Relaxed structures from a DFT study of N on O's site next to N on O's site in TiO2 (I41/amd)

They can include metastable forms, forms that only their symmetry keeps from distorting, and reference structures, such as a clean host or a free molecule. Many lattices were held, and may come from another functional. Learned potentials proposed many of the starting structures, and made any amorphous part.

A supercell with the defect (2 N, 46 O and 24 Ti atoms, charge +4), relaxed in r2SCAN:
72
Lattice="0 0 -9.5809 7.5551 -7.5551 0 -9.4438 -1.8888 4.7904" pbc="T T T"
Ti 3.796 -4.712 -8.374
Ti -0.024 -0.944 -8.184
O 1.899 -4.676 -7.984
O -1.925 -0.941 -7.948
O 0.018 -4.706 -6.419
O 3.79 -4.658 -6.387
O -3.831 -0.903 -6.369
O -0.022 -0.926 -6.349
Ti 1.822 -8.521 -5.966
Ti 1.926 -4.758 -5.988
Ti -1.833 -4.674 -6.049
Ti -2.012 -0.825 -5.987
O -1.837 -6.566 -5.625
O 1.824 -6.624 -5.587
O 5.629 -6.559 -5.608
O 1.872 -2.853 -5.556
O -1.914 -2.814 -5.627
O -5.646 -2.843 -5.547
O -1.916 -8.684 -4.194
O 1.949 -8.527 -3.98
O -1.88 -4.751 -4.033
O -5.52 -4.702 -3.986
O 1.84 -4.732 -3.991
O -1.898 -0.911 -4.029
Ti -1.894 -2.815 -3.791
Ti -1.889 -6.579 -3.587
Ti 1.881 -6.627 -3.603
Ti 5.608 -6.544 -3.629
Ti 2.012 -2.874 -3.617
Ti -5.703 -2.832 -3.599
O -0.022 -6.758 -3.202
O -3.753 -6.672 -3.205
O 3.756 -6.589 -3.202
O -7.529 -2.845 -3.154
O -0.169 -2.904 -2.996
O -3.596 -2.81 -2.993
O -1.878 -6.636 -1.639
O 1.856 -6.574 -1.629
O 5.61 -6.502 -1.617
O -5.714 -2.891 -1.56
O 1.994 -2.824 -1.6
Ti 0.004 -6.762 -1.238
Ti 3.727 -6.562 -1.197
Ti -3.757 -6.547 -1.221
Ti 0.306 -3.142 -1.198
N -1.006 -1.05 -1.25
Ti -7.606 -2.889 -1.138
Ti -4.001 -2.792 -1.132
N -1.786 -1.829 -1.144
O 0.021 -8.552 -0.752
O -0.009 -4.83 -0.794
O -3.62 -4.653 -0.818
O 3.737 -4.689 -0.768
O -3.887 -0.89 -0.781
O 0.067 -2.67 0.603
O -3.766 -6.562 0.752
O -0.005 -6.641 0.829
O 3.756 -6.589 0.801
O -7.645 -2.881 0.822
O -3.801 -2.792 0.804
Ti -0.042 -8.562 1.239
Ti 0.044 -4.844 1.223
Ti -3.712 -4.683 1.155
Ti -3.848 -0.887 1.233
O -1.931 -8.479 1.589
O 1.839 -8.52 1.643
O -5.638 -4.716 1.564
O -1.842 -4.638 1.572
O -3.726 -4.74 3.146
O -0.07 -8.649 3.212
Ti -1.933 -8.279 3.527
Ti -5.515 -4.727 3.63

A supercell with the defect (2 N, 46 O and 24 Ti atoms, charge +4), relaxed in PBEsol:
72
Lattice="0 0 -9.5809 7.5551 -7.5551 0 -9.4438 -1.8888 4.7904" pbc="T T T"
Ti 3.797 -4.713 -8.374
Ti -0.023 -0.947 -8.178
O 1.901 -4.678 -7.983
O -1.923 -0.94 -7.947
O 0.02 -4.708 -6.42
O 3.791 -4.661 -6.388
O -3.832 -0.904 -6.369
O -0.02 -0.929 -6.343
Ti -1.83 -4.677 -6.054
Ti 1.819 -8.523 -5.966
Ti 1.93 -4.762 -5.988
Ti -2.012 -0.826 -5.987
O -1.851 -6.568 -5.626
O 1.825 -6.625 -5.585
O 5.633 -6.559 -5.609
O 1.875 -2.855 -5.555
O -1.914 -2.816 -5.633
O -5.662 -2.844 -5.547
O -1.91 -8.689 -4.193
O 1.955 -8.529 -3.982
O -1.873 -4.753 -4.036
O -5.514 -4.702 -3.985
O 1.842 -4.734 -3.992
O -1.9 -0.913 -4.032
Ti -1.893 -2.816 -3.797
Ti -1.888 -6.578 -3.589
Ti 1.883 -6.628 -3.603
Ti 5.609 -6.545 -3.633
Ti 2.011 -2.875 -3.614
Ti -5.705 -2.832 -3.596
O -0.022 -6.764 -3.204
O -3.751 -6.676 -3.203
O 3.758 -6.593 -3.202
O -7.528 -2.85 -3.151
O -0.173 -2.9 -2.996
O -3.593 -2.816 -2.995
O -1.877 -6.621 -1.639
O 1.857 -6.575 -1.631
O 5.608 -6.509 -1.617
O -5.712 -2.878 -1.559
O 1.993 -2.833 -1.6
Ti 0.005 -6.761 -1.241
Ti 3.729 -6.563 -1.198
Ti -3.755 -6.544 -1.221
Ti 0.3 -3.135 -1.199
N -1.011 -1.039 -1.246
Ti -7.604 -2.891 -1.133
Ti -3.994 -2.79 -1.136
N -1.8 -1.825 -1.146
O 0.014 -8.551 -0.751
O 0 -4.829 -0.793
O -3.634 -4.655 -0.816
O 3.736 -4.69 -0.766
O -3.88 -0.888 -0.782
O 0.064 -2.668 0.603
O -3.763 -6.563 0.753
O -0.005 -6.64 0.826
O 3.76 -6.591 0.8
O -7.639 -2.881 0.823
O -3.79 -2.79 0.802
Ti -0.044 -8.557 1.238
Ti 0.045 -4.842 1.22
Ti -3.716 -4.681 1.155
Ti -3.848 -0.887 1.237
O -1.933 -8.491 1.591
O 1.841 -8.523 1.642
O -5.638 -4.717 1.566
O -1.842 -4.643 1.57
O -3.728 -4.733 3.145
O -0.069 -8.634 3.21
Ti -1.935 -8.287 3.531
Ti -5.516 -4.728 3.633

A supercell with the defect (2 N, 46 O and 24 Ti atoms, charge +4), relaxed in RPBE:
72
Lattice="0 0 -9.5809 7.5551 -7.5551 0 -9.4438 -1.8888 4.7904" pbc="T T T"
Ti 3.792 -4.703 -8.374
Ti -0.02 -0.944 -8.174
O 1.898 -4.66 -7.996
O -1.928 -0.945 -7.956
O 0.018 -4.684 -6.415
O 3.789 -4.636 -6.373
O -3.839 -0.892 -6.358
O -0.023 -0.914 -6.332
Ti 1.808 -8.524 -5.963
Ti 1.926 -4.757 -5.987
Ti -1.83 -4.678 -6.05
Ti -2.018 -0.819 -5.987
O -1.801 -6.573 -5.64
O 1.8 -6.622 -5.601
O 5.622 -6.552 -5.62
O 1.852 -2.852 -5.56
O -5.622 -2.844 -5.553
O -1.928 -2.814 -5.643
O -1.922 -8.683 -4.184
O 1.962 -8.526 -3.968
O -1.879 -4.757 -4.021
O -5.494 -4.701 -3.975
O 1.824 -4.731 -3.979
O -1.897 -0.908 -4.021
Ti -1.895 -2.821 -3.801
Ti -1.889 -6.598 -3.59
Ti 1.873 -6.623 -3.604
Ti 5.602 -6.542 -3.635
Ti 1.987 -2.867 -3.61
Ti -5.685 -2.832 -3.595
O -0.023 -6.783 -3.213
O -3.753 -6.684 -3.216
O 3.753 -6.588 -3.213
O -7.525 -2.845 -3.166
O -0.163 -2.895 -3.014
O -3.599 -2.804 -3.003
O -1.878 -6.661 -1.633
O 1.851 -6.545 -1.623
O 5.606 -6.486 -1.604
O 1.981 -2.785 -1.579
O -5.707 -2.928 -1.546
N -1.011 -1.039 -1.258
Ti 0.003 -6.758 -1.234
Ti 3.724 -6.558 -1.197
Ti -3.754 -6.533 -1.224
Ti 0.288 -3.123 -1.198
Ti -7.603 -2.891 -1.137
Ti -3.989 -2.795 -1.129
N -1.799 -1.825 -1.135
O 0.054 -8.552 -0.759
O -0.047 -4.817 -0.815
O 3.707 -4.683 -0.775
O -3.562 -4.645 -0.83
O -3.903 -0.886 -0.796
O 0.059 -2.677 0.62
O -3.78 -6.554 0.757
O -0.008 -6.628 0.836
O 3.756 -6.587 0.811
O -7.667 -2.876 0.83
O -3.816 -2.789 0.818
Ti -0.045 -8.555 1.235
Ti 0.038 -4.819 1.216
Ti -3.718 -4.68 1.158
Ti -3.851 -0.881 1.239
O -1.934 -8.464 1.574
O 1.832 -8.509 1.638
O -5.651 -4.711 1.557
O -1.846 -4.618 1.563
O -0.078 -8.706 3.224
O -3.726 -4.772 3.153
Ti -1.931 -8.291 3.524
Ti -5.519 -4.726 3.626
